Calculations on SiBr3CH3* → SiBr3* + CH3* on Si-terminated C54-TiSi2(111) with harmonic transition-state theory on RPBE//rev-vdW-DF2 yield a log10 of the backward rate constant in s⁻¹ (300 °C, per site at unit coverages) of -1.4 and a log10 of the reaction probability per collision from the gas (300 °C) of -21.9.
With r2SCAN on HSE06 geometries, we obtain for a defect pair of a vacancy on the O sublattice and a Cl substitutional on O (V_{O}–Cl_{O}) in monoclinic ZrO2 (charge -2, spin 1/2, on the O site with 4 Zr at a mean 2.21 Å and the O site with 3 Zr at a mean 2.09 Å, about C1 symmetry, nucleus: Zr with 6 O at 2.10 to 2.30 Å, with the most spin) a net spin on the atom (in its Voronoi cell) of 0.211 electrons.